Computed values

Compound; Symmetry; System; Method; Result
NaBaBO3; C2/m; N substituting for O (site 1 of 2), 1 in 24; PBEsol; calculated occupied-unoccupied gap 0.986 eV
rhombohedral Sc8C3Se4O; R-3m, rhombohedral; substitutional bromine on the selenium site (site 1 of 2), sublattice concentration 1/8; v2-sregTM; D(E) averaged from about 0.4 eV below to about 0.4 eV above EF 0.322 states/eV per atom